Calculated properties

[r2SCAN meta-GGA] H-decorated O vacancy near the interface of amorphous SiO2 on amorphous InGaZnO4 (interface model 2), at a depth of 0.4 Å in amorphous SiO2 from interface 1 (remark: one site in one model; one charge is only metastable; includes a wider rearrangement of the stack; the same calculation in HSE06 missed its lab check): (+1/0) charge transition level above the a-InGaZnO4 VBM = 3.51 eV, (+1/-1) charge transition level above the a-InGaZnO4 VBM = 2.58 eV